Task: estimate the r2SCAN ΔSCF result for an In atom (neighbours O at 2.08, 2.09, 2.14, 2.17 and 2.24 Å; nearest metal Ga at 3.04 Å) in amorphous InGaZnO<sub>4</sub> generated with a cooling rate of 270 K/ps (pristine, quenched model 8) (remark: not checked against measurements; a learned potential made the glass).
Answer: In 3d chemical shift in binding energy, referenced to the average of all In sites in the defect-free film 0.55 eV

Q: What does r2SCAN ΔSCF give for an In atom (neighbours O at 2.11, 2.15, 2.21, 2.25 and 2.31 Å; H at 1.90 Å; nearest metal In at 3.18 Å; 1.9 Å from the defect) at interstitial H (charge -1; as H on metal; nearest metals In at 1.9 Å, In at 2.0 Å, In at 2.8 Å, In at 2.8 Å and In at 3.1 Å) in amorphous In<sub>2</sub>O<sub>3</sub> (remark: not checked against measurements; a learned potential made the glass; usually not the lowest form at this charge; includes a lasting rearrangement of the glass; without the cell's charged background, about 0.2 eV higher per unit of positive charge)?
A: The In 3d chemical shift in binding energy, referenced to the average of all In sites in the defect-free film is -0.15 eV.